* step in which adsorbed MoO(OH)Cl₂ and adsorbed H react to give adsorbed MoOCl₂ and adsorbed H₂O on Mo(110): r2SCAN+rVV10//rev-vdW-DF2 (remark: this method puts whole depositions too far uphill) reaction energy (each species adsorbed separately) 1.37 eV
* cubic scandium trialuminide (Al₃Sc) (No. 221), bound F–vacancy pair, with the vacancy on the Sc site,, F coordination: 3 Al, incl. E_f(V_Sc) vs. elemental Sc, F source: F₂ gas: RPBE on rescaled r2SCAN geometries (remark: not checked against measurements) solution energy (without zero-point energy) -0.34 eV, solution energy (with zero-point energy from r2SCAN) -0.32 eV
* gas-phase ion-pair formation e⁻ + Ga(CH2Ph)Cl2 → Ga(CH2Ph)Cl⁺ + Cl⁻ + e⁻: r2SCAN-D4//ωB97X-D3(BJ) (remark: not checked against measurements) thermochemical threshold energy at 0 K 7.50 eV
* rhombohedral Ti₂Be₁₇ (No. 166), crystal structure from r2SCAN: PBEsol mean Fermi velocity 5.10 ×10⁵ m/s
* decomposition of adsorbed SiCl₂SiCl₃ to adsorbed SiCl₃ and adsorbed SiCl₂ on Co/Si-terminated CoSi(100): r2SCAN+rVV10//rev-vdW-DF2 (remark: not checked against measurements; an adsorbate has partly split; the slab's lower magnetic state isn't used) reaction energy (each species adsorbed separately) -0.25 eV
* amorphous HfO2, reaction Hf-O + HF → Hf-F + H-O of one molecule with one Hf-O bond, at one 2.01 Å bond picked as typical, with the attacked Hf bonded to 5 O, and the leaving O to 3 Hf at angles of 104° and 137° to the bond: PBE0-D3(BJ) on r2SCAN+rVV10 geometries (remark: a learned potential made the glass) theoretical gap of the cell at Γ (before the molecule comes) 6.44 eV
* orthorhombic disilicon dinitride oxide (Si₂N₂O) (No. 36), oxygen divacancy (V_O–V_O), charge +1, spin 1/2, about Cs symmetry, nucleus: Si with 1 O at 1.63 Å and 3 N at 1.71 to 1.76 Å, 2.94 Å from the atom with the most spin, mean of 2 alike: HSE06 (remark: this charge is never the stable one) net spin on the atom (in its Voronoi cell) 0.004 electrons, net s spin on the atom (in its PAW sphere) 0.001 electrons, net p spin on the atom (in its PAW sphere) 0.001 electrons, net d spin on the atom (in its PAW sphere) 0.001 electrons
* charge-compensated Ba-doped tetragonal HfO₂ (P42/nmc) with Ba on 3.12% of cation sites and vacancies on 1.56% of O sites, epitaxially strained to the (001) plane of the polar phase at +1% biaxial strain, in its own lowest-energy orientation, single Hf₃₁BaO₆₃ SQS: HSE06 on r2SCAN+rVV10 geometries (remark: not checked against measurements; the tetragonal cell is distorted, and is tetragonal only on average) theoretical band gap (counting any defect levels) 5.95 eV
* the gas-phase dissociative ionization e⁻ + MoCl5(NHtBu) → MoCl4(NHtBu) + Cl⁺ + 2 e⁻: r2SCAN-D4//ωB97X-D3(BJ) (remark: not checked against measurements; the neutral has a lower form) thermochemical threshold energy at 0 K 14.56 eV
* V_O with 2 added F near the a-SiO₂/a-InGaZnO₄ interface, 1.6 angstroms inside the SiO₂ (amorphous) from interface 1: HSE06 (remark: one site in one model; includes a wider rearrangement of the stack; not checked against measurements) binding energy (positive if bound) relative to 2 separate atoms of interstitial F 3.8 Å into the amorphous SiO2 (Fermi level at the VBM of amorphous InGaZnO4) 0.49 eV
* vitreous TiO₂, reaction Ti-O + NH3 → Ti-NH2 + H-O of one molecule with one Ti-O bond, one typical bond, r = 1.92 Å, θ(Ti–O–Ti) = 97°/155° to it, nearest neighbors of attacked Ti: 6 O, of leaving O: 3 Ti: rev-vdW-DF2 on r2SCAN+rVV10 geometries (remark: not checked against measurements; a learned potential made the glass; other bonds change too; the search is unsure in glasses with a metal) energy of the molecule beside the bond before it reacts (relative to the free gas and the empty glass) 1.63 eV
* dissociative attachment process e + ZnBrI → I + ZnBr⁻ in the gas phase: r2SCAN-D4//ωB97X-D3(BJ) (remark: not checked against measurements) thermochemical threshold energy at 0 K 1.08 eV
* hydroxyl-terminated α-Al₂O₃(0001), 15.3 bridging OH per nm², reaction O-H* + O-InMe2* → (O)2InMe* + CH4 (later ligand exchange; following O-H* + InMe3 → O-InMe2* + CH4; the grafted In is bonded to one O and one OH of the surface), 1.37 nm² surface cell: r2SCAN+rVV10 (remark: not checked against measurements) reaction energy (to the separated products) -0.45 eV, reaction energy (to the adsorbed products, before desorption) -0.65 eV, desorption energy of the gaseous product 0.20 eV
* B⁻ formation via the gas-phase ion-pair process B(OH₂) + e → B⁻ + H₂O⁺ + e: PBE0-D3(BJ)//ωB97X-D3(BJ) (remark: not checked against measurements; the neutral has a lower form) thermochemical threshold energy at 0 K 12.30 eV
* gas-phase reaction Se(OH)2 → Se(OH) + OH: r2SCAN-D4//PBE0-D3(BJ) (remark: not checked against measurements) bond dissociation enthalpy at 298 K 280.5 kJ/mol
* tetragonal niobium arsenide (NbAs) (No. 109): RPBE on rescaled r2SCAN geometries (remark: not checked against measurements) bulk ballistic conductance per area at 300 K (along [110]) 0.0602 ×10¹⁵ S/m²
* monoclinic ordered Hf₀.₅Zr₀.₅O₂ (No. 7), vacancy–hydrogen defect pair (V_O–Hᵢ), polar orthorhombic phase, alternating Hf/Zr (001) layers, charge state -2, S = 1/2, O site coordinated by 1 Hf and 2 Zr (average distance 2.11 Å), approximately C1 symmetry: r2SCAN on HSE06 geometries net spin on all the H atoms 0.11 electrons, net spin on all the Hf atoms 0.03 electrons, net spin on all the O atoms 0.21 electrons, net spin on all the Zr atoms 0.65 electrons
* H/Si(100)-(2×1) (1 ML, one H per dimer atom), O atom (in C5H13AlO; bonded to C and Al, and to Si of the surface) of reacted AlMe2(OiPr) (inserted into a surface Si-Si bond), adsorbed at an areal density of 0.85/nm²: PBEsol ΔSCF on r2SCAN+rVV10 geometries (remark: not checked against measurements; other products may be lower) core-level O 1s binding-energy shift (relative to O bonded to C and Al in gaseous AlMe2(OiPr)) 0.74 eV
* amorphous In-Ga-Zn oxide (In:Ga:Zn = 4:2:3), O atom (bonded to 1 In, 2 Ga and 1 Zn; to 2 In, 2 Ga and 1 Zn without the defect; 2.80 Å from the defect) at an O vacancy holding one H (charge -1; as H on metal; the missing O was bonded to 2 In and 1 Ga; nearest metals Ga at 1.7 Å, In at 2.1 Å, Zn at 2.7 Å, In at 3.4 Å and Zn at 3.5 Å): LAK on r2SCAN geometries (remark: such values missed their lab check; a learned potential made the glass; it may ionize in a larger cell; metals trap two of the electrons, and in HSE06 such forms are almost never as stable as charge +1; includes a lasting rearrangement of the glass) quadrupole coupling C_Q of ¹⁷O -3.64 MHz
* orthorhombic iridium monosilicide (IrSi) (No. 62), 0.2 at.% Si-rich: r2SCAN + dilute-defect thermodynamics (remark: this method missed its lab check on diffusion in compounds; the perfect crystal would probably distort at 0 K; a lower path may exist; the crystal distorts easily, so it may depend on the cell; may not be converged with the cell's size) effective activation energy at 300 °C of diffusion by the Si interstitial, formation plus migration (along a) 2.69 eV
* gas-phase dissociative electron attachment e⁻ + TeMe → Te⁻ + CH3: ωB97M-V//ωB97X-D3(BJ) (remark: not checked against measurements) thermochemical threshold energy at 0 K 0.36 eV
* α-cristobalite SiO2(101) with 4.9 NH2 per nm², (dimethylamino)trimethylsilane adsorbed, 1.63 nm² cell, gas at 10 Pa: transition-state theory on rev-vdW-DF2//r2SCAN+rVV10 (remark: not checked against measurements; the slab has a lower form; the surface is metastable, as it has a lower form) log10 of the equilibrium fractional coverage by the intact molecule, ignoring reactions (250 °C) -8.0
* LuIrGe (Pnma), r2SCAN structure, axes b < a < c: r²SCAN ballistic conductance per area (across the (111) plane) 0.234 ×10¹⁵ S/m²
* borophosphosilicate glass with three B and two P to 14 Si (modelled as Si28B6P4O75), reaction B-O + HF → B-F + H-O of one molecule with one B-O bond, at one 1.35 Å bond picked as typical, with the attacked B bonded to 3 O, and the leaving O to 1 B and 1 Si at an angle of 142° to the bond, with the molecule beside it, before it reacts: r2SCAN+rVV10 (remark: the glass is a bond-switching model) distance from the attacked B to the leaving O 1.36 Å, distance from the attacked B to the molecule's F 4.22 Å, distance from the molecule's F to the transferred H 0.95 Å, distance from the leaving O to the transferred H 2.78 Å